Computed values

According to r2SCAN, CdPb2Sn3Te5Se (space group P1) has a calculated band gap of 0.00 eV.

At the HSE06 level, Ba2CaCu2O6Zn (space group P4/mmm, No. 123) shows a calculated band gap of 0.00 eV.

At the evGW0@PBEsol level, K2SeSnTe (space group P21/m, No. 11) shows a calculated band gap of 1.80 eV.

According to HSE06, an As2In5Sb3(010) slab (space group Cm, No. 8) (9.0 Å film) has a calculated band gap of 1.35 eV. In the lab, bulk InAs0.4Sb0.6 (alloy, F-43m) shows an optical gap of 0.1 eV (298 K, approximate composition of gap minimum; may be raised by Moss-Burstein shift, optical absorption).